Hf2AuAg in Pmma
functional: PBEsol
formation energy: -0.38 eV per atom

trigonal ordered In₀.₅Ga₀.₅S₀.₅Se₀.₅ in P3m1
functional: rev-vdW-DF2
formation energy: -0.54 eV per atom

Ir4Au5 in I4/mmm
functional: PBEsol
formation energy: 0.32 eV per atom

Nb6Pt7 in R-3m
functional: r2SCAN+rVV10
formation energy: -0.50 eV per atom

tetragonal Fe-Pt-Pd-Ni compound Fe₂PtPdNi₂ in P4/mmm
functional: HSE06
remark: doubtful: it relaxed to a cell whose proportions differ from the given one's by over 8%
formation energy: -0.27 eV per atom

rhombohedral ordered Mg₀.₈Hg₀.₂S in R3̄m
functional: vdW-DF3-opt1
remark: doubtful: it includes the strain energy of another functional's geometry
formation energy: -1.30 eV per atom

Ag2SbAsSe4 in Imma
functional: N12
formation energy: -0.06 eV per atom

orthorhombic Ag-Au-Ga compound AgAuGa₈ in C222
functional: MACE-MPA-0 (machine-learned potential)
remark: doubtful: it relaxed to a cell whose proportions differ from the given one's by over 8%
formation energy: -0.04 eV per atom

triclinic AgHg₂ScSe₂S₂ in P1
functional: HSE06
remark: doubtful: it includes the strain energy of another functional's geometry
formation energy: -0.72 eV per atom

AuCu2Al in P4/mmm
functional: RPA@r2SCAN
formation energy: -0.23 eV per atom

orthorhombic NiO₂F in C222₁
functional: r2SCAN
formation energy: -0.85 eV per atom

triclinic ordered MgHf₀.₅Ti₀.₅N₂ in P1
functional: r2SCAN
formation energy: -1.67 eV per atom